First-principles data

* Mg3PSb (P3m1): PBEsol mean electron mass 0.25 electron masses
* SnMgPb4Te6 (P-3m1): PBE (remark: doubtful) mean electron mass 0.12 electron masses
* GaBiO4 (P3121): LDA mean electron mass 0.39 electron masses
* MnCdSe2 (Pm), +3% biaxial strain parallel to (100), zero out-of-plane strain: r²SCAN mean electron mass 0.16 electron masses